Simulation summary

PF2O adsorbed on Ir(111) by rev-vdW-DF2 -> d_min(O–Ir), adsorbate O to surface Ir 2.14 Å, d_min(P–Ir), adsorbate P to surface Ir 2.22 Å, length of the O–P bond in the adsorbed state 1.55 Å, length of the P–F bond in the adsorbed state 1.58 Å